First-principles data

formula; system; functional; remark; result
freestanding ZrO2 membrane with (101) faces and 6 cation layers, derived from the tetragonal P42/nmc polymorph; indexed on a 3.6 × 3.6 × 5.2 Å cell, with 2 H2O taken up on each face, doped with 2 Y for Zr and 1 O vacancy per 45 Å² cell, dopants in the second cation layer; PBEsol on r2SCAN+rVV10 geometries; "not checked against measurements; includes a lasting rearrangement of the host"; ΔE_sol (host + bixbyite Y2O3 → doped host + monoclinic ZrO2) -0.382 eV per Y
Pca2_1 Hf0.5Zr0.5O2 (111) slab in vacuum (6 cation layers); polar axis c, Hf and Zr in alternate planes, 1×2 cell, with 2 × (OH⁻ added on the positive face and H⁺ added on the negative face), doped with 2 Y for Hf and 1 O vacancy per 91 Å² cell, dopants in the outermost cation layer at the polarization's negative face; LDA on r2SCAN+rVV10 geometries; "not checked against measurements; includes a lasting rearrangement of the host"; ΔE_sol (host + bixbyite Y2O3 → doped host + monoclinic HfO2) -0.716 eV per Y